Computed values

Within HSE06 ΔSCF on r²SCAN geometries, an In atom (with a share of the trapped electrons; neighbours O at 2.20, 2.26, 2.28 and 2.36 Å; nearest metal In at 2.95 Å; 1.86 Å from the defect) at an O vacancy holding one H (charge -1; as H on metal; the missing O was bonded to 1 In, 1 Ga and 1 Zn; nearest metals In at 1.9 Å, Ga at 2.0 Å, Zn at 2.4 Å, In at 2.5 Å and Ga at 3.0 Å) in amorphous In-Ga-Zn-O (In:Ga:Zn = 3:2:1) (remark: not checked against measurements; a learned potential made the glass; it may ionize in a larger cell; metals trap two of the electrons, and in HSE06 such forms are almost never as stable as charge +1; includes a lasting rearrangement of the glass; without the cell's charged background, about 0.2 eV higher per unit of positive charge) is found to have a core-level In 3d binding-energy shift (relative to its element's mean in the defect-free film) of -0.46 eV. Within transition-state theory on r²SCAN+rVV10, the reaction Si-O + H2 → Si-H + H-O of one molecule with one Si-O bond in SiO2 (amorphous, ordinary density, from bond switching) (one bond chosen as representative, 1.6 Å long, coordination 4 O at the attacked Si and 2 Si at the leaving O, angle at that O 147°) (remark: not checked against measurements; the glass is a bond-switching model; no tunnelling or back reaction) is found to have a log10 of the prefactor in s⁻¹ (including the zero-point term, 25 °C) of 8.0, a log10 of the rate constant in s⁻¹ (once the molecule is beside the bond, 400 °C) of -14.1, a log10 of the rate per bond in s⁻¹ (in equilibrium with the gas at 1 bar, 400 °C) of -15.8, a log10 of the prefactor in s⁻¹ (including the zero-point term, 400 °C) of 8.3, a log10 of the rate constant in s⁻¹ (once the molecule is beside the bond, 900 °C) of -4.6 and a log10 of the rate per bond in s⁻¹ (in equilibrium with the gas at 1 bar, 900 °C) of -6.3. Within B3LYP-D4/C-PCM, the second intermediate in the aqueous cleavage of the Ge-Si bond of Ge(OH)2-Si on an edge of a ten-atom cage cut from silicon and capped with H, as on a (100) face, with Si elsewhere (a cluster model of SiGe) by HF2⁻ (3 further explicit waters, etchant at 1 mol/L, associative path; at this point: with the bond broken and a new group on the center) is found to have a Ge-Si distance (bond to the leaving group) of 4.020 Å, a Ge-F distance (new bond) of 1.796 Å and an angle between the new bond and the bond to the leaving group of 148 degrees. An O atom (bonded to 3 In and 1 Zn; 2.91 Å from the defect) at an O vacancy with one H 4.1 Å away (charge +1; as H on metal; the missing O was bonded to 4 In; the metals nearest to the vacant site are In at 2.2 Å, In at 2.3 Å, In at 2.5 Å, In at 2.7 Å and Zn at 2.9 Å) in amorphous indium zinc oxide with an atomic In:Zn ratio of 5:1 was studied in LAK on r²SCAN geometries (remark: such values missed their lab check; a learned potential made the glass), where its quadrupole coupling C_Q of ¹⁷O equals 4.76 MHz. An N atom (bonded to 2 C and Si, and to Ti of the surface; one of 2 alike) of intact adsorbed SiMe2(NMe2)2 on clean anatase TiO2(101) surface (adsorption density 0.86 nm⁻²) was studied in PBEsol ΔSCF on r²SCAN+rVV10 geometries (remark: its lab check passed, but had no case like this), where its core-level N 1s binding energy (from the vacuum level of the adsorbate-free surface, calibrated to one measured line) equals 404.71 eV. Ba on Sb's site in stibnite Sb2S3 in Pnma (on the 4c site with 6 S neighbours at a mean 2.84 Å) was studied in r²SCAN+rVV10, where its distance from the Ba atom to its nearest neighbour, S (charge +1) equals 3.00 Å, its displacement of the Ba atom from the lattice site (charge +1) equals 0.75 Å, its distance from the Ba atom to its nearest neighbour, S (charge -1) equals 3.08 Å and its displacement of the Ba atom from the lattice site (charge -1) equals 0.57 Å. the reaction Al(dmap)(CH3)2* → Al(CH3)2* + dmap* on Ni(111) (dmap: 1-dimethylamino-2-propoxide) was studied in harmonic transition-state theory on RPBE//rev-vdW-DF2 (remark: a pose with a barely broken bond is lower; only an estimate, as no saddle converged; further bonds break past the saddle; the reactant is unbound in this method, so this means little), where its log10 of the forward rate constant in s⁻¹ (200 °C) equals -5.1, its log10 of the forward rate constant in s⁻¹ (300 °C) equals -2.0 and its log10 of the forward rate constant in s⁻¹ (400 °C) equals 0.1. Within r2SCAN meta-GGA, diffusion of the pair of substitutional Mg and a vacancy on Ni sites along the Σ3 (111)[1-10] symmetric tilt grain boundary in CsCl-type NiAl (remark: not checked against measurements; a path might leave an antisite behind; a lower path may exist) is found to have a migration barrier (along [1-10]) of 2.59 eV, a migration barrier (along [11-2]) of 2.59 eV, a migration barrier in the easiest direction minus the bulk's of -0.25 eV and a migration barrier in the easiest direction minus the bulk's, plus the segregation energy of -1.00 eV.